{"compound": "Ge(C₆H₄O₂)(OH)₃⁻ (aq)", "system": "trigonal bipyramidal, singlet, ligand bound by 2 phenolic O; ligand, in any protonation state: catecholate", "method": "B3LYP-D4/C-PCM with 12 explicit outer waters", "mean bond length from Ge to the ligand's phenolic O [Å]": 1.913, "d_avg(Ge–OH) [angstrom]": 1.822, "no. of H-bonds donated to outer H₂O": 3, "nHB accepted from outer-shell waters": 7}